DFT results

compound; theory; shear elastic modulus [GPa]; Young's modulus E [GPa]
wurtz-stannite Li2CdSiS4; r2SCAN meta-GGA; 19; 50